- Sr2SnGeO6 (I4/m): DFT (r2SCAN) hole mass in the heaviest direction 2.68 mₑ, holes' distance to the next band at their edge 0.00 eV, electrons' least distance to the next band, among the states near their edge 4.07 eV, holes' least distance to the next band, among the states near their edge 0.00 eV, distance from the electrons' edge to the other spin's 0.00 eV, distance from the holes' edge to the other spin's 0.00 eV
- strontium tin phosphide SrSnP (P4/nmm): DFT (r2SCAN) share of sunlight that a flat surface absorbs 56 %, plasmonic quality −ε1/ε2 at 633 nm 0.00, reflectance at 633 nm 40 %, transmittance of daylight through a film 10 nm thick 43 %, contrast of the reflectance between polarisations at 633 nm 1 points, ratio of the second-greatest to the greatest of the three principal plasma energies 1
- thallium strontium chloride Tl2SrCl4 (I4/mmm): DFT (r2SCAN) volume 29.2 Å³/atom
- strontium hydride fluoride (P4/nmm): optB86b-vdW volume 16.4 Å³/atom